First-principles data

crystal & symmetry & system & theory & remark & result \\
\hline
HgIn2Te3Se & Cm & - & HSE12 & - & computed bandgap energy 1.44 eV \\
V2MoCu & P4/nmm & - & HSE12 & - & density of states within about 0.2 eV of the Fermi energy 0.420 states/eV per atom \\
Na₂AgCuSe₂ & P6̄m2, hexagonal & - & HSE06 & - & E_form -0.70 eV/atom \\
InGa3P2Sb2 & P3m1 & - & r²SCAN & - & unit-cell parameter a 4.168 Å; c lattice constant 13.75 Å; calculated density 5.053 g cm⁻³; avg. NN distance r_NN 2.509 Å; minimum first-shell distance around In 2.559 Å; distance from indium to the furthest atom in its first coordination sphere 2.574 Å \\
HfZrMoGa & P4mm & - & PBEsol & - & Debye temperature from elastic constants 301.1 K \\
PtCl₃I & C2/m, monoclinic & (001) plane strained biaxially by +2.4% & LC-ωPBE+SOC & - & computed bandgap energy 5.82 eV \\
ReVS₃Se & P3m1, trigonal & - & r²SCAN+rVV10 & - & volume 17.6 Å³/atom \\
Ti2NbZn3 & P4/mmm & - & r²SCAN & - & E_form -0.19 eV/atom \\
MoCuNi₂ & I4̄m2, tetragonal & - & MACE-MPA-0 (machine-learned potential) & - & elastic constant C44 115.2 GPa; Poisson's ratio from the Hill-averaged bulk and shear moduli 0.332; v_L (polycrystal) 5.892 km/s; isotropic aggregate V_S 2.956 km/s; Debye temperature from elastic constants 428.1 K \\
Cu₂Ag & Cmcm, orthorhombic & in the Cu₂In lattice & r²SCAN & - & bulk resistivity at room temperature 5.1 μΩ·cm \\
ordered Rb₀.₈K₀.₂H & R3̄m, rhombohedral & (0001) in-plane biaxial strain of -3%, no out-of-plane cell relaxation & r²SCAN & - & minimum optical phonon frequency ω_min at the Γ point (imaginary modes negative) 36.27 cm-1; relative permittivity ε_r (electronic contribution, averaged over directions) 2.683; polarization-averaged long-wavelength refractive index 1.638; birefringence Δn (n_e − n_o) 0.003 \\
ordered Cs₀.₅K₀.₅MgSb₀.₂₅As₀.₇₅ & I4mm, tetragonal & (001) plane strained biaxially by +1.5% & mBEEF & - & computed bandgap energy 1.58 eV \\
ordered Cd₀.₂₅Hg₀.₂₅Zn₀.₅Se & P4̄2m, tetragonal & - & HSE06 & - & m_e* 0.10 mₑ \\
CuGa₂AsS₂ & I4̄m2, tetragonal & under uniaxial strain of -1% in the [100] direction & HISS & - & volume 19.8 Å³/atom \\
Co₂TiSi₂ & I4/mmm, tetragonal & - & r²SCAN & - & density of states within about 0.2 eV of the Fermi energy 0.485 states/eV per atom; direction-averaged ω_p 4.380 eV; basal-plane Drude plasma energy ħω_p 3.677 eV; intraband plasma frequency ω_p (E ∥ c) 5.523 eV; ρ_0λ averaged over transport directions 11.59 10⁻¹⁶ Ω m²; basal-plane ρλ 15.35 10⁻¹⁶ Ω m² \\
ordered Zr₀.₅Ti₀.₅S₃ & Pm, monoclinic & - & PBEsol+DMFT & - & largest lasting magnetic moment of any d shell in the paramagnetic regime 0.000 μ_B; highest instantaneous on-site magnetic moment of the d electrons 1.477 μ_B \\
Mo₂Ga & I4/mmm, tetragonal & - & PET-MAD-S 1.6 (machine-learned potential) & - & elastic constant C44 77.83 GPa; Poisson's ratio from the Hill-averaged bulk and shear moduli 0.286; v_L (polycrystal) 5.358 km/s; isotropic aggregate V_S 2.933 km/s; Debye temperature from elastic constants 392.6 K \\
SrAuSb & P6̄m2, hexagonal & uniaxial ε_[112̄0] = +1.6%, ε_⊥ = 0 & r²SCAN & without LO-TO splitting & highest Γ-point phonon frequency 142 cm-1 \\
Eu₂FeH₆ & Fm3̄m, cubic & (001) plane strained biaxially by -0.5% & LC-ωPBE & - & magnetic moment per atom 1.56 μB/atom \\
ordered In₂.₅Ga₀.₅N₂As & P1, triclinic & - & PBEsol & - & E_form 0.01 eV/atom \\
Na2LiTaS4 & P-42m & -2% uniaxial strain along [100] & PBEsol & - & E(ε) − E(0) 1.147 meV atom⁻¹; applied uniaxial stress (σ > 0 for tension) -0.525 GPa \\
Ga3Al2N4P & R3m & +1% biaxial strain in the (10-10) plane & HSE12 & - & volume 12.6 Å³/atom \\
AuScS₂ & R3̄m, rhombohedral & - & r²SCAN & - & computed minimum direct band gap 2.206 eV \\
Zr₂Ir & I4/mcm, tetragonal & sheared by +1.5% between the [100] and [001] axes & PET-OMat-S (machine-learned potential) & without LO-TO splitting & highest Γ-point phonon frequency 193 cm-1 \\